First-principles data

Compound; Space group; Case; Functional; Remark; Result; measured
Li2YO6I; R-3; at 8 GPa; PBEsol; -; calculated minimum direct band gap 3.393 eV; -
cubic Ba2CaSeO6; Fm-3m, No. 225; in the Ba2SrSeO6 lattice; r²SCAN+D4; -; calculated minimum direct band gap 2.648 eV; -
tetragonal RbKCaH4; I4mm, No. 107; sheared by +3.6% between the [001] and [100] axes; PBEsol+D3(BJ); -; calculated minimum direct band gap 3.167 eV; -
AlTe; R-3m; -; HSE06+D3(BJ); -; calculated minimum direct band gap 2.239 eV; -
tetragonal Ba2ScO3F; P4/nmm, No. 129; -1.6% uniaxial deformation along [001]; r2SCAN; -; calculated minimum direct band gap 4.247 eV; -
triclinic Li2InGaSeTe3; P1, No. 1; P = 6 GPa; r²SCAN+D4; -; calculated minimum direct band gap 0.976 eV; -
rhombohedral GaN; R3m, No. 160; -; CAM-B3LYP; -; calculated minimum direct band gap 6.146 eV; GaN (2H, P63mc): band gap 3.44 eV (direct)
Ba3La4S9; R3; -; HSE06; -; calculated minimum direct band gap 3.367 eV; -
cubic NaCdCl3; Pm-3m, No. 221; -; GW (G0W0@LDA); -; calculated minimum direct band gap 4.934 eV; -
MgZrN2; I41/amd; -1% biaxial strain in the (001) plane; MS-PBEl; -; calculated minimum direct band gap 0.881 eV; -
trigonal NaLiTa2S4; P-3m1, No. 164; biaxial ε∥ = -0.5%, (0001) plane; HSE06; -; "calculated minimum direct band gap 2.054 eV; E_strained − E_unstrained 0.627 meV per atom; average of the two in-plane principal stresses (tension taken as positive) -1.229 GPa"; -
monoclinic Cu2ZnSiS2Te2; C2, No. 5; -; DD-r²SCANH; -; calculated minimum direct band gap 1.832 eV; -
monoclinic Sc2InAl2N5; C2/m, No. 12; biaxial ε∥ = +2%, (001) plane; r²SCAN+D3(BJ)-ATM; -; calculated minimum direct band gap 2.362 eV; -
cubic Ge3P4; P-43m, No. 215; -; HSEsol; -; calculated minimum direct band gap 0.774 eV; -
monoclinic SrO2; C2/c, No. 15; P = 2.5 GPa; HSE06; -; calculated minimum direct band gap 5.529 eV; -
trigonal Cd2Pb2STe3; P3m1, No. 156; -; revM11; -; calculated minimum direct band gap 5.849 eV; -
spinel Ge3N4; -; under uniaxial strain of +2% in the [001] direction, other dimensions fixed; evGW0@PBEsol; -; calculated minimum direct band gap 3.111 eV; -
trigonal BeS; P-3m1, No. 164; -; HSE06+D3(BJ); -; calculated minimum direct band gap 5.782 eV; -
trigonal GaAl3B2P6; P3m1, No. 156; -; r²SCAN+D3(BJ); -; calculated minimum direct band gap 1.085 eV; -
rhombohedral SrAg6F8; R-3, No. 148; -; r²SCAN-L; -; calculated minimum direct band gap 1.104 eV; -
tetragonal NaIn3P2Se2; P-4m2, No. 115; -; r2SCAN; -; calculated minimum direct band gap 1.175 eV; -
monoclinic In3GaN2As2; Cm, No. 8; biaxial ε∥ = -0.5%, (010) plane; revM11; -; calculated minimum direct band gap 4.309 eV; -
SeTe2; P1; -1% biaxial strain in the (001) plane; r²SCAN+D3(BJ); -; calculated minimum direct band gap 0.496 eV; -
trigonal Ag3PO4; P-3m1, No. 164; +1% uniaxial deformation along [11-20]; PBEsol; doubtful: the gap is so narrow that the bands may be crossed or inverted; calculated minimum direct band gap 0.773 eV; -
tetragonal MgHg4STe4; I-4m2, No. 119; -; HSE06; -; calculated minimum direct band gap 0.501 eV; -
Mg6ZnO7; I4/mmm; +2.4% biaxial strain in the (110) plane; HSEsol; -; calculated minimum direct band gap 5.082 eV; -
monoclinic Ba6S5Te; C2/m, No. 12; -; r2SCAN; -; calculated minimum direct band gap 2.466 eV; -
monoclinic Na2Tl3Br5; C2/m, No. 12; -; HSE12s; -; calculated minimum direct band gap 3.499 eV; -
hexagonal RbY2InS4; P-6m2, No. 187; -; DD-RSH-CAM; -; calculated minimum direct band gap 3.409 eV; -
monoclinic Ag2CdSiSeTe3; Cm, No. 8; biaxial ε∥ = -1.2%, (100) plane; PBEsol; -; calculated minimum direct band gap 0.346 eV; -
tetragonal Rb5AuO2Te; P4/mmm, No. 123; -; r2SCAN; -; calculated minimum direct band gap 1.508 eV; -
hexagonal NaCaLuH6; P-6, No. 174; biaxial ε∥ = -1.5%, (0001) plane; HSE06; -; calculated minimum direct band gap 4.810 eV; -